crystal & symmetry & method & remark & relative total energy (C2/m phase taken as zero) [meV per atom] \\
\hline
Ga2O3 & P63/mmc & PBEsol+D3(BJ) & doubtful: it includes the strain energy of another functional's geometry & 46.67 \\
AgBO2 & I-42d & HSE & doubtful: it includes the strain energy of another functional's geometry & 97.78 \\
NbAlO₄ & I4₁md & HSE & doubtful: it includes the strain energy of another functional's geometry & 77.21 \\
NbGaO₄ & Pnc2 & optB88-vdW & doubtful: it includes the strain energy of another functional's geometry & 8.27 \\
corundum-type In₂S₃ & - & GGA-PBEsol & - & -11.30 \\
SiSSe & Ima2 & r2SCAN-L & doubtful: it includes the strain energy of another functional's geometry & 2.75 \\
LiO & P6̄m2 & LDA & doubtful: it includes the strain energy of another functional's geometry & 5.38 \\
BiAgO₂ & P2₁/m & r²SCAN & - & -37.69 \\